Simulation summary

Formula; Symmetry; Method; Result
CaAlSi; P4/nmm; rev-vdW-DF2; N(E) within ~0.2 eV of EF 0.641 states/eV per atom
Ta4Rh; I4/m; r2SCAN; N(E) within ~0.2 eV of EF 0.640 states/eV per atom
TaO; Fm-3m; PBEsol; "N(E) within ~0.2 eV of EF 0.648 states/eV per atom; average Fermi velocity 8.076 10⁵ m/s"
Ta2CoP; Amm2; HISS; "N(E) within ~0.2 eV of EF 0.678 states/eV per atom; average Fermi velocity 3.579 10⁵ m/s"